Simulation summary

With r2SCAN+rVV10, we obtain for IrB2 [Pmmn] a D(E) averaged from about 0.4 eV below to about 0.4 eV above EF of 0.263 states/eV per atom.